Calculated properties

Within DFT-HSE06, V_Ga near the interface of pseudomorphic Al$_{0.25}$Ga$_{0.75}$N on GaN(0001) (6.1 Å into the Al0.25Ga0.75N from interface 2, the N face, (000-1), of GaN against Al0.25Ga0.75N, at a site bonded to 4 N) (remark: one site in one model; the defect moves or rebonds away from this site; this method missed its lab check) is found to have an isotropic HFCC (14N) of the atom with the largest spin population, charge state +4 of 30.6 MHz. Within DFT-HSE06, N on O's site with added F near the interface of amorphous SiO2 on amorphous InGaZnO4 (1.3 Å into the amorphous InGaZnO4 from interface 1) (remark: one site in one model; its depth differs with its charge; this method missed its lab check) is found to have an isotropic HFCC (14N) of the atom with the largest spin population, charge state +1 of 27.4 MHz.